Computed values

HSE06 run on Al2 In2 P1 Sb3 (R3m, rhombohedral) finished: calculated band gap = 0.34 eV
GGA-PBEsol run on Zr4N (Cmmm) finished: volume = 18.9 Å³/atom
PET-MAD-S 1.6+D3(BJ) (machine-learned potential) run on ordered In0.25Al0.75P (Amm2, orthorhombic), under 6 GPa finished: volume = 20.1 Å³/atom
GFN1-xTB (tight binding) run on Ag9 Li1 (P4/mmm, tetragonal), lattice parameters set to Ag9Cu values finished: lowest optical phonon at the zone centre (negative if imaginary) = 22.96 cm⁻¹